Computed values

Compound	Space group	System	measured	Functional	Remark	Result
tetragonal Nb<sub>2</sub>CrRuN<sub>2</sub>	P4mm, No. 99	v<sub>N</sub><sup>0</sup> defect (next to 1 Cr and 5 Nb), 24-atom cell	-	HSE06	-	average DOS within approximately ±0.4 eV of the Fermi level 0.301 states/eV per atom; spin polarization P close to the Fermi level 6.08 %; M<sub>tot</sub> per cell 7.161 μB; largest single-site spin moment (m<sub>max</sub>) 3.115 μB
monoclinic Cs<sub>2</sub>BaI<sub>4</sub>(010) slab	C2/m, No. 12	5.1 Å film	-	HSE06	-	CBM depth below vacuum 1.86 eV
monoclinic ordered CdSe<sub>0.25</sub>Te<sub>0.75</sub>	Pm, No. 6	Cd<sub>Te</sub><sup>0</sup> defect (site 3 of 6), 32-atom cell, from the pure elements	-	r²SCAN	-	formation enthalpy 3.16 eV
tetragonal AgAlSe<sub>2</sub>(101) slab	P4<sub>2</sub>/m, No. 84	8.6 Å film	-	PBEsol	-	surface energy 0.36 J/m2
ScNbGe	-	(001) film, about 7 Å thick (on the ordered crystal's own axes), with As for the outermost Sc	-	HISS+SOC	-	average DOS within approximately ±0.2 eV of the Fermi level 0.219 states/eV per atom
orthorhombic ZrTi<sub>2</sub>GeO<sub>8</sub>	C222, No. 21	Ti<sub>Zr</sub><sup>0</sup> defect, 72-atom cell	-	LDA	-	calculated largest spacing between adjacent energy levels near the Fermi level 2.333 eV; calculated HOMO-LUMO gap 2.333 eV
cubic perovskite BaZrO<sub>3</sub>	-	-	a = 4.199 Å (cubic perovskite)	r²SCAN	-	lattice parameter a 4.206 Å
hexagonal Hf<sub>3</sub>Rh<sub>2</sub>Al<sub>3</sub>	P-62m, No. 189	-	-	HISS	-	average DOS within approximately ±0.4 eV of the Fermi level 0.347 states/eV per atom
HfTi<sub>2</sub>VSe<sub>8</sub>	-	I<sub>Se</sub> defect (next to 1 Hf and 2 Ti) in a sheet, 1 in 16	-	PBEsol	-	average DOS within approximately ±0.4 eV of the Fermi level 0.437 states/eV per atom; spin polarization P close to the Fermi level 42.34 %; M<sub>tot</sub> per cell 3.313 μB; largest single-site spin moment (m<sub>max</sub>) 1.265 μB
tetragonal Pt<sub>3</sub>Al	P4/mbm, No. 127	Zr<sub>Al</sub> defect, 1 in 8	-	PBEsol	-	average DOS within approximately ±0.4 eV of the Fermi level 0.546 states/eV per atom
rhombohedral Al(10-11) slab	R-3m, No. 166	12.2 Å film	Al (fcc, Fm-3m): mean surface energy = 1.169 J/m² (polycrystal, ultrasonic measurement)	MEAM (force field)	-	surface energy 0.63 J/m2
PdNi2Al3	P4/mmm	(101) surface, 13.8 Å film	-	PBEsol	-	E<sub>vac</sub> − E<sub>F</sub> 4.45 eV
Ni6AuAg3InSn	P3m1	-	-	PBEsol	-	average DOS within approximately ±0.4 eV of the Fermi level 1.035 states/eV per atom; VRH shear modulus G 44.45 GPa; Young's modulus (Voigt–Reuss–Hill average) 119.8 GPa; elastic constant C<sub>11</sub> 191.6 GPa; elastic constant C<sub>12</sub> 101.3 GPa; elastic constant C<sub>13</sub> 92.27 GPa
monoclinic Pd<sub>2</sub>Pt<sub>7</sub>AuAg	Cm, No. 8	-	-	PBEsol	-	atomic volume 15.2 Å3/atom
monoclinic Nb<sub>3</sub>W<sub>3</sub>Mo	Cm, No. 8	Mo<sub>Nb</sub><sup>0</sup> defect (site 2 of 3), 28-atom cell	-	r²SCAN	-	mean outward displacement of first-shell atoms from the defect site -0.015 Å; maximum change in position of a host atom 0.033 Å
Pd7InGe2	I4/mmm	(100) surface, 4.0 Å film	-	PET-OMAD-S (machine-learned potential)	-	surface energy 1.49 J/m2
Ca4PtAu	P4/mmm	-	-	r2SCAN+D3(BJ)	-	atomic volume 28.7 Å3/atom
Al5In3Sb4As4	Cm	-	-	PBEsol	-	ΔH<sub>f</sub> -0.04 eV/atom
orthorhombic La<sub>4</sub>Pt<sub>3</sub>Ag	Pmm2, No. 25	Mg<sub>Ag</sub> defect, 1 in 4	-	r²SCAN	-	lattice parameter a 4.018 Å; lattice parameter b 4.675 Å; unit cell dimension c 11.20 Å; average of the 9 shortest interatomic distances from the doping site 3.165 Å; relative variation of the volume per atom 0.784 %
MnVSb2O8	Cmmm	(010) surface, 9.8 Å film	-	PBEsol	-	E<sub>vac</sub> − E<sub>F</sub> 5.61 eV
Sc2PbHfO6	R3	Cd substituting for Sc (site 2 of 2), 1 in 8	-	r²SCAN	-	calculated largest spacing between adjacent energy levels near the Fermi level 2.911 eV; calculated HOMO-LUMO gap 0.234 eV
triclinic ordered Ta<sub>0.375</sub>Nb<sub>0.625</sub>P	P1, No. 1	Nb<sub>Ta</sub><sup>0</sup> defect (site 2 of 2), 32-atom cell	-	HSE06	-	calculated HOMO-LUMO gap 0.064 eV
β-Ge<sub>3</sub>N<sub>4</sub>(0001) slab	P6<sub>3</sub>/m, No. 176	7.7 Å film	-	TM	doubtful: it includes the strain energy of another functional's geometry	surface energy 2.21 J/m2
tetragonal Ca<sub>2</sub>MgPd<sub>4</sub>Sb<sub>3</sub>	P-4m2, No. 115	v<sub>Pd</sub><sup>0</sup> defect (site 1 of 3), 30-atom cell	-	HSE06	-	average DOS within approximately ±0.4 eV of the Fermi level 0.367 states/eV per atom